Mo4S3Se4Te [Pm], neutral tellurium-on-selenium antisite defect (Te_Se) (site 1 of 4), 24-site supercell
functional: r2SCAN+D3(BJ)
avg. 1NN radial relaxation around the defect (+ outward, − inward): 0.036 angstrom
largest displacement of a host atom: 0.053 angstrom

alpha-diplatinum silicide, substitutional zinc on the silicon site (Zn_Si), 1 of 8 replaced
functional: PBEsol
unit-cell parameter a: 4.018 angstrom
unit-cell parameter c: 5.682 angstrom
mean dopant-site bond length (CN = 8): 2.513 angstrom
lattice volume change on a per-atom basis: -0.067 %

TiMoS2Se2 [P3m1], neutral native molybdenum interstitial (Mo_i), 24-atom simulation cell, with respect to the elemental phases
functional: RPBE
remark: doubtful: it includes the strain energy of another functional's geometry
E_f: 0.42 eV

W2SeTe3 [Pm]
functional: PBE+D3(BJ)
unit-cell parameter a: 6.249 angstrom
cell parameter along the b axis: 3.407 angstrom
unit-cell parameter c: 13.46 angstrom

manganese selenite (MnSeO3) [Pnma], (1 0 0) surface plane, slab thickness = 9.0 Å
functional: HSE06
remark: not the ground state
ionization potential: 6.95 eV

CdMgSSe (11-20) surface [R3m], slab thickness = 6.2 Å
functional: MACE-MPA-0 (machine-learned potential)
surface energy σ: 0.39 J/m²

Mo3CrN4 (11-20) surface [P-6m2], slab thickness = 5.6 Å
functional: LDA
remark: doubtful
DOS near E_F (about ±0.2 eV): 0.606 states/eV per atom

CoIr3C [P4/mmm]
functional: PBE
volume per atom: 12.7 Å³ per atom